Computed values

When trigonal LaScAl2O6 (space group P-3m1) is calculated with GGA-PBEsol, the volume per atom is 12 Å³ per atom.
We ran r²SCAN on Cu2PbSnSeTe3 (space group Ama2) (on the lattice of Cu2CdSnSeTe3) and found that its ⟨d_NN⟩ is 2.573 angstrom and its average nearest-neighbor distance at the 4-coordinate Pb site is 3.020 angstrom.